| formula | system | method | remark | change in the vacuum level from the unmodified surface, with potentials aligned deep in the slab [eV] |
|---|---|---|---|---|
| GaN(0001), with NH2 on three in four of the top Ga atoms and NH3 on the rest, after replacing 5.7 NH2 per nm² by Cl | 1.05 nm² cell | r2SCAN+rVV10 | the polar slab has an unscreened field | 1.33 |